{"compound": "rutile SnO2", "system": "Pd-for-Sn substitution, charge -1, spin 1/2, about C2h symmetry, nucleus: Sn with 6 O at 2.05 to 2.08 Å, 3.69 Å from the atom with the most spin, mean of 4 alike", "method": "r2SCAN on HSE06 geometries", "remark": "the isotropic part lacks core polarization", "¹¹⁹Sn isotropic hyperfine parameter [MHz]": -66.0, "¹¹⁹Sn dipolar hyperfine coupling T (A∥ = a_iso + 2T) [MHz]": -1.34}
{"compound": "alpha-quartz SiO2", "system": "Ge-for-Si substitution complexed with a Sn-for-Si substitution, charge -1, spin 1/2, about C1 symmetry, nucleus: Sn with 4 O at 1.97 to 2.08 Å, part of the defect and with the most spin", "method": "PBEsol on HSE06 geometries", "remark": "a lower, rearranged state exists; the isotropic part lacks core polarization", "¹¹⁹Sn isotropic hyperfine parameter [MHz]": -12487, "¹¹⁹Sn dipolar hyperfine coupling T (A∥ = a_iso + 2T) [MHz]": -134}